We ran r²SCAN on the 12 O atoms (those within 4 Å of the defect) at an O vacancy holding one H (charge +1; as H on metal; the missing O was bonded to 2 In, 1 Ga and 1 Zn; nearest metals Ga at 1.7 Å, Zn at 2.0 Å, In at 2.6 Å, In at 2.9 Å and Ga at 3.2 Å) in InGaZnO4 (amorphous, low density, 5.53 g/cm³) (remark: not checked against measurements; a learned potential made the glass; without the cell's charged background, about 0.2 eV higher per unit of positive charge) and found that its average initial-state O 1s core-level binding energy shift relative to the same atoms in the defect-free structure is 0.12 eV.